Nb6 W1 Zn1 (I4/mmm, No. 139), substitutional Cu on the Zn site (CuZn), 1-in-4 replacement / HISS / density of states within about 0.4 eV of the Fermi level: 0.804 states/eV per atom
Ti4ZnAl11 (P4mm), Ga substituting for Al (site 6 of 7), 2.27% Ga / HSE06 hybrid DFT / density of states within about 0.4 eV of the Fermi level: 0.264 states/eV per atom
Ag3 Au1 Ba8 (R3̄m, No. 166), neutral Ba vacancy (VBa) (next to 2 Ag and 1 Au), supercell size: 24 atoms / r2SCAN+D4+SOC / density of states within about 0.4 eV of the Fermi level: 1.003 states/eV per atom
ScHfZr6 (Amm2), Nb substituting for Hf, 1 in 4 / HSE06 hybrid DFT / density of states within about 0.4 eV of the Fermi level: 0.609 states/eV per atom
Pt3 Yb1 (Pm3̄m, No. 221) / DFT (PBEsol) / density of states within about 0.4 eV of the Fermi level: 4.464 states/eV per atom / shear modulus (Hill average): 77.55 GPa / Young's modulus (Hill average): 205.2 GPa / elastic constant C11: 270.5 GPa / elastic constant C12: 154.9 GPa / elastic constant C44: 94.42 GPa
Ti4IrAg (P4/mmm) / DFT (PBEsol) / density of states within about 0.4 eV of the Fermi level: 0.597 states/eV per atom
Sc2Ni4GaGe3 (P-4m2), Cd substituting for Ga, 1 in 4 / r2SCAN+rVV10 / density of states within about 0.4 eV of the Fermi level: 0.599 states/eV per atom
S1 Sc1 Zr1 (P4/nmm, No. 129) / HSE06 hybrid DFT / density of states within about 0.4 eV of the Fermi level: 0.551 states/eV per atom
LaRuIrP2 (P4/nmm), neutral La interstitial, 30-atom cell / HSE06 hybrid DFT / density of states within about 0.4 eV of the Fermi level: 0.266 states/eV per atom
Al2 Au1 Nb1 (P4/mmm, No. 123), neutral Al-on-Nb antisite defect (AlNb), supercell size: 32 atoms / HSE06 hybrid DFT / density of states within about 0.4 eV of the Fermi level: 0.315 states/eV per atom
Sc6GeAs2Te3 (P-1), neutral Te-on-Sc antisite (next to 1 As, 2 Ge and 3 Te), 36-atom cell / HSE06 hybrid DFT / density of states within about 0.4 eV of the Fermi level: 0.296 states/eV per atom
Pt1 Ta4 (I4/m, No. 87), substitutional Ni on the Pt site (NiPt), 1-in-5 replacement / DFT-LDA / density of states within about 0.4 eV of the Fermi level: 0.822 states/eV per atom
Al2 In1 Mn1 S8 Zn2 (C2/m, No. 12) / OFR2 / density of states within about 0.4 eV of the Fermi level: 0.113 states/eV per atom / spin polarisation near the Fermi level: 96.03 % / largest spin moment on one atom: 3.740 μB
Au1 Pd2 Zn3 (P4/mmm, No. 123), substitutional Ag on the Pd site (AgPd), x_Ag = 25% / DFT (PBEsol) / density of states within about 0.4 eV of the Fermi level: 0.309 states/eV per atom
Co4 Ni1 Pd8 Pt3 (R3m, No. 160) / r2SCAN meta-GGA / density of states within about 0.4 eV of the Fermi level: 0.968 states/eV per atom / spin polarisation near the Fermi level: -49.66 % / largest spin moment on one atom: 2.160 μB
Cu3Au-type TiIr₃, substitutional Nb on the Ti site (NbTi), 1-in-8 replacement / HSE06 hybrid DFT / density of states within about 0.4 eV of the Fermi level: 0.486 states/eV per atom
Al2 La3 O7 (I4/mmm, No. 139), substitutional In on the Al site (InAl), 1-in-8 replacement / r2SCAN meta-GGA / density of states within about 0.4 eV of the Fermi level: 0.148 states/eV per atom
Hf3 Nb1 S8 (P3̄m1, No. 164), substitutional P on the S site (PS) (site 3 of 4), 1-in-24 replacement / r2SCAN+D3(BJ) / density of states within about 0.4 eV of the Fermi level: 0.320 states/eV per atom
Ca3 Fe1 N3 (P6₃/m, No. 176), neutral Ca interstitial (Caᵢ), supercell size: 28 atoms / HSE06 hybrid DFT / density of states within about 0.4 eV of the Fermi level: 0.111 states/eV per atom / net spin moment of the cell: 0.000 μB / largest spin moment on one atom: 3.192 μB
Au8Cu7Mo (I4/mmm), middle pair / HSE06 hybrid DFT / density of states within about 0.4 eV of the Fermi level: 0.297 states/eV per atom
NbWO4 (I41md) / r2SCAN+SOC / density of states within about 0.4 eV of the Fermi level: 0.319 states/eV per atom
In3 La2 Mg1 Zn4 (C222, No. 21), substitutional Au on the In site (AuIn) (4-fold site), 1-in-9 replacement / r2SCAN meta-GGA / density of states within about 0.4 eV of the Fermi level: 0.428 states/eV per atom
Ge5 Sn2 (P1̄, No. 2), neutral Sn vacancy (VSn) (next to 2 Ge and 2 Sn), supercell size: 28 atoms / r2SCAN meta-GGA / density of states within about 0.4 eV of the Fermi level: 0.231 states/eV per atom
Ti2Se (C2/m) / mBEEF / density of states within about 0.4 eV of the Fermi level: 0.865 states/eV per atom
La2 Sn1 Y1 (P4/mmm, No. 123), neutral Y vacancy (VY), supercell size: 32 atoms / optB88-vdW / density of states within about 0.4 eV of the Fermi level: 1.199 states/eV per atom
Cr1 In2 Se4 (Imma, No. 74) / r2SCAN meta-GGA / density of states within about 0.4 eV of the Fermi level: 0.294 states/eV per atom / spin polarisation near the Fermi level: 43.45 % / largest spin moment on one atom: 3.529 μB
In7 Pt3 (Im3̄m, No. 229), substitutional Sn on the Pt site (SnPt), 1-in-12 replacement / r2SCAN meta-GGA / density of states within about 0.4 eV of the Fermi level: 0.236 states/eV per atom
Mg5 Sr1 (P6/mmm, No. 191), substitutional Pb on the Mg site (PbMg) (6-fold site), x_Pb = 3.33% / r2SCAN meta-GGA / density of states within about 0.4 eV of the Fermi level: 0.515 states/eV per atom
Ni1 Si1 Zr1 (Imm2, No. 44), substitutional Nb on the Zr site (NbZr) (site 1 of 2), 1-in-8 replacement / r2SCAN+rVV10 / density of states within about 0.4 eV of the Fermi level: 0.534 states/eV per atom
Ag2 Al1 In1 Pd2 Zr2 (P4̄m2, No. 115), neutral In-on-Pd antisite defect (InPd), supercell size: 32 atoms / WC / density of states within about 0.4 eV of the Fermi level: 0.354 states/eV per atom
Ti3Ir2Pd (P4/mmm), neutral Pd-on-Ir antisite, 24-atom cell / r2SCAN meta-GGA / density of states within about 0.4 eV of the Fermi level: 0.990 states/eV per atom
L12 Ni₃Fe, substitutional Ru on the Ni site (RuNi), 1-in-24 replacement / r2SCAN meta-GGA / density of states within about 0.4 eV of the Fermi level: 0.603 states/eV per atom / spin polarisation near the Fermi level: -49.24 % / net spin moment of the cell: 43.06 μB / largest spin moment on one atom: 3.213 μB